DFT results

triclinic Al3In2Sb5 (space group No. 1), neutral Va_Al (site 3 of 3), 30-atom host supercell; PBE; mean outward displacement of first-shell atoms from the defect site -0.305 angstrom; maximum atomic displacement in the host lattice 0.706 angstrom
Sn5SiGe6 (space group P31m), neutral Sn vacancy (site 1 of 2), 36-atom cell; r²SCAN; mean outward displacement of first-shell atoms from the defect site -0.409 angstrom; maximum atomic displacement in the host lattice 0.473 angstrom
demicheleite-(Cl) (BiSCl) (space group Pnma), neutral Cl-on-S antisite, 24-atom cell; r2SCAN+D3(BJ); mean outward displacement of first-shell atoms from the defect site 0.166 angstrom; maximum atomic displacement in the host lattice 0.382 angstrom
RbMg4ScAs4 (space group P2/m), neutral Mg vacancy (7-fold site), 30-atom cell; PBEsol; mean outward displacement of first-shell atoms from the defect site -0.136 angstrom; maximum atomic displacement in the host lattice 0.258 angstrom
orthorhombic titanium(IV) oxide (space group No. 20), neutral Va_Ti, 36-atom host supercell; PBE; mean outward displacement of first-shell atoms from the defect site -0.154 angstrom; maximum atomic displacement in the host lattice 1.231 angstrom
triclinic Al3Ga2InN6 (space group No. 1), neutral Va_N (site 1 of 6), 24-atom host supercell; r²SCAN; mean outward displacement of first-shell atoms from the defect site -0.059 angstrom; maximum atomic displacement in the host lattice 0.095 angstrom
orthorhombic tungsten silicide (space group No. 71), neutral Va_W, biaxially strained by -0.5% in the (100) plane, cell of 27 atoms; PBEsol; mean outward displacement of first-shell atoms from the defect site -0.032 angstrom; maximum atomic displacement in the host lattice 0.045 angstrom
monoclinic Ti3ZrO8 (space group No. 10), neutral Va_O (site 2 of 4), 48-atom host supercell; r²SCAN; mean outward displacement of first-shell atoms from the defect site 0.290 angstrom; maximum atomic displacement in the host lattice 0.303 angstrom
Ga2O3 (space group P-1), neutral Ga vacancy (4-fold site), 30-atom cell; PBE; mean outward displacement of first-shell atoms from the defect site 0.075 angstrom; maximum atomic displacement in the host lattice 0.162 angstrom
Ni2TiAl (space group Fm-3m), neutral Al-on-Ni antisite, 32-atom cell; PBEsol; mean outward displacement of first-shell atoms from the defect site 0.082 angstrom; maximum atomic displacement in the host lattice 0.084 angstrom
orthorhombic SnGe2SiO8 (space group No. 35), neutral Va_O (next to 2 Ge and 1 Sn), 24-atom host supercell; PBE; mean outward displacement of first-shell atoms from the defect site -0.087 angstrom; maximum atomic displacement in the host lattice 0.285 angstrom
trigonal Cd3Se2Te (space group No. 156), neutral Va_Te (site 2 of 2), 36-atom host supercell; PBEsol; mean outward displacement of first-shell atoms from the defect site -0.406 angstrom; maximum atomic displacement in the host lattice 0.705 angstrom
trigonal Zn2CdS3 (space group No. 156), neutral Va_Zn (site 1 of 2), 24-atom host supercell; r²SCAN; mean outward displacement of first-shell atoms from the defect site -0.025 angstrom; maximum atomic displacement in the host lattice 0.200 angstrom
tetragonal tantalum(IV) carbide (space group No. 139), neutral Va_C, biaxially strained by -1.6% in the (001) plane, cell of 32 atoms; PBE; mean outward displacement of first-shell atoms from the defect site 0.021 angstrom; maximum atomic displacement in the host lattice 0.032 angstrom
hexagonal MoWSe4 (space group No. 187), neutral Se_Mo, biaxially strained by -1.2% in the (0001) plane, cell of 24 atoms; PBE+D3(BJ); mean outward displacement of first-shell atoms from the defect site 0.184 angstrom; maximum atomic displacement in the host lattice 0.465 angstrom
cubic metallic silver (space group No. 225), neutral Va_Ag, 27-atom host supercell; PBE; mean outward displacement of first-shell atoms from the defect site -0.032 angstrom; maximum atomic displacement in the host lattice 0.032 angstrom
HfGeSi2O8 (space group Pmm2), neutral Ge-on-Si antisite (site 2 of 4), 24-atom cell; PBEsol; mean outward displacement of first-shell atoms from the defect site 0.064 angstrom; maximum atomic displacement in the host lattice 0.099 angstrom
rhombohedral dichromium tritelluride (space group No. 148), neutral Va_Cr (7-fold site), 30-atom host supercell; LDA; mean outward displacement of first-shell atoms from the defect site -0.047 angstrom; maximum atomic displacement in the host lattice 0.110 angstrom
rocksalt strontium monoxide (space group No. 225), neutral Va_O, 32-atom host supercell; PBEsol; mean outward displacement of first-shell atoms from the defect site 0.063 angstrom; maximum atomic displacement in the host lattice 0.063 angstrom
orthorhombic Zr4CN (space group No. 65), neutral N_C, 24-atom host supercell; PBEsol; mean outward displacement of first-shell atoms from the defect site -0.019 angstrom; maximum atomic displacement in the host lattice 0.027 angstrom
ScIn3N4 (space group Pm-3m), neutral N vacancy (next to 4 In and 2 Sc), 32-atom cell; PBEsol; mean outward displacement of first-shell atoms from the defect site 0.025 angstrom; maximum atomic displacement in the host lattice 0.153 angstrom
hexagonal AlScIn2O6 (space group No. 187), neutral Va_Sc, 40-atom host supercell; PBEsol; mean outward displacement of first-shell atoms from the defect site 0.074 angstrom; maximum atomic displacement in the host lattice 0.521 angstrom
clausthalite (lead monoselenide), neutral Pb_Se, 32-atom host supercell; PBE; mean outward displacement of first-shell atoms from the defect site 0.092 angstrom; maximum atomic displacement in the host lattice 0.092 angstrom
spinel magnesium indate, neutral Va_In, 28-atom host supercell; r²SCAN; mean outward displacement of first-shell atoms from the defect site 0.206 angstrom; maximum atomic displacement in the host lattice 0.247 angstrom